{"formula": "gaseous SiH3(NEtMe)", "case": "name: (ethylmethylamino)silane", "xc": "B2GP-PLYP-D3(BJ)//ωB97X-D3(BJ)", "remark": "not checked against measurements", "vertical ionisation energy (VIE) [eV]": 8.39, "adiabatic IE [eV]": 7.93}
{"formula": "N2O adsorbed on Ru(0001) precovered with 1.3 hfac per nm²", "case": "1.59 nm² cell, hfac: hexafluoroacetylacetonate", "xc": "r2SCAN+rVV10//rev-vdW-DF2", "remark": "the same calculation in rev-vdW-DF2 missed its lab check on clean surfaces", "chemisorption or physisorption energy (negative if bound) [eV]": -1.41}
{"formula": "monoclinic InGaZnO4", "sg": "#10", "case": "Sn at the Ga position neighboring interstitial O, Ga and Zn ordered in rows, charge 0, spin 1/2, about C1 symmetry, nucleus: In with 7 O at 2.17 to 2.38 Å, 2.38 Å from the atom with the most spin", "xc": "HSE06", "remark": "this charge is never the stable one; the isotropic part lacks core polarization", "¹¹⁵In hyperfine A-tensor eigenvalue with the smallest absolute value [MHz]": -82.6, "indium-115 hyperfine tensor eigenvalue with the second-largest absolute value [MHz]": -84.5, "A(¹¹⁵In) principal value (largest in magnitude) [MHz]": -89.3}
{"formula": "a Si dangling bond (backed by two C and one N) near the interface of nitrided SiO2 on 4H-SiC(11-20)", "case": "0.6 Å into the 4H-SiC from interface 1, total charge 0, reaction: Si-H + H2O → Si-OH + H2", "xc": "HSE06 + transition-state theory with a kT/h prefactor", "remark": "one path at one site in one model; not checked against measurements", "log10 of the ZPE-corrected forward rate constant in s⁻¹ at 125 °C": 0.9, "log10 of the ZPE-corrected forward rate constant in s⁻¹ at 400 °C": 6.1, "log10(k_reverse [s⁻¹]) at 125 °C, incl. ZPE": -5.0, "log10(k_reverse [s⁻¹]) at 400 °C, incl. ZPE": 2.5}